Calculated properties

reaction CH2CHCH* + O* → CHCHCH* + OH* on the Pt(111) surface by harmonic transition-state theory on r²SCAN+rVV10//rev-vdW-DF2 (remark: the same calculation in rev-vdW-DF2 missed its lab check on barriers) -> log10 of the forward rate constant in s⁻¹ (200 °C, per site at unit coverages) -1.0, log10 of the forward rate constant in s⁻¹ (300 °C, per site at unit coverages) 1.5, log10 of the forward rate constant in s⁻¹ (400 °C, per site at unit coverages) 3.3, log10 of the backward rate constant in s⁻¹ (300 °C, per site at unit coverages) 2.4
rutile TiO2 codoped with 1 Sc_Ti and 1 P_Ti per 16 f.u., most stable of the configurations tested, unstressed, monoclinic Cm by PBEsol (remark: not checked against measurements) -> lowest zone-center optical phonon (48-atom cell, no LO-TO splitting) 65 cm-1, highest zone-center optical phonon (48-atom cell, no LO-TO splitting) 804 cm-1